DFT (r2SCAN) predicts that Hf3B2 (P4/mbm, no. 127) has a bulk modulus of 167 GPa.
Experimentally, unstrained CoPt3 (L1_2 ordered, Pm-3m) has an ordered moment of 1.64 μB (for Co, bulk, chemically ordered, polarized neutron scattering). vdW-DF-cx gives CoPt3 (Pm-3m, no. 221) (biaxial ε∥ = -1%, (110) plane) a density of states within about 0.2 eV of the Fermi level of 1.412 states/eV per atom, a mean Fermi velocity of 3.260 10⁵ m/s, a spin polarisation near the Fermi level of -40.95 %, a largest spin moment on one atom of 1.864 μB, an energy relative to the unstrained cell of 2.952 meV/atom and a mean in-plane stress, positive in tension of -4.252 GPa.
WC gives Cs2LiInCl6 (Fm-3m, no. 225) a mean electron effective mass of 0.48 m_e.
DFT (LDA) predicts that Re8Ge (I4/mmm, no. 139) has a density of states within about 0.2 eV of the Fermi level of 0.726 states/eV per atom.
evGW0@r2SCAN gives In2TeSe (P63mc) a theoretical smallest direct gap of 1.132 eV.
WC gives PdCu4 (Immm, no. 71) a density of states within about 0.2 eV of the Fermi level of 0.325 states/eV per atom.
HSE06+D3(BJ) predicts that SnZr2Se3Te2S (Cm, no. 8) has a density of states within about 0.2 eV of the Fermi level of 0.151 states/eV per atom.
optB88-vdW gives InSeCl (P3m1, no. 156) (remark: doubtful) a hole mass (harmonic mean over directions) of 0.493 m_e.